Calculated properties

| Compound | Case | Method | Remark | Result |
|---|---|---|---|---|
| Si dangling bond with two Ge back bonds and one O back bond near the interface between a HfO2/SiO2 stack and Si0.75Ge0.25(001) strained to the Si lattice constant | 0.4 Å into the Si0.75Ge0.25 from interface 4, the lower (001) face of Si0.75Ge0.25 against SiO2, total charge 0, reaction: among the atoms of Si• + H2S, a step that breaks Hf-S and forms Si-S and Hf-H | HSE | one path at one site in one model; a more direct path may be much lower; not checked against measurements | E_TS relative to neutral DB + H2S(g) 0.31 eV |
| trivalent Si center back-bonded to two Si atoms and one O atom near the Si(001)/SiO2 interface | 1.2 Å into the Si from interface 1, total charge 0, reaction: Si• + H2S → Si-SH + H | LC-ωPBE | one path at one site in one model; the bonds that change differ from those named; the released atom ends up bonded, not free; not checked against measurements | E_TS relative to neutral DB + H2S(g) 0.80 eV; final-state energy relative to the isolated neutral dangling bond and gas-phase H2S -0.64 eV |
| Si_2O≡Si dangling bond near the interface in Si(001)/SiO2/HfO2 | 0.6 Å into the Si from interface 1, the upper (001) face of Si against SiO2, total charge 0, reaction: Si• + H2S → Si-SH + H | HISS | one path at one site in one model; the released atom ends up bonded, not free; more than one step, with one saddle converged; not checked against measurements | E_TS relative to neutral DB + H2S(g) 1.27 eV |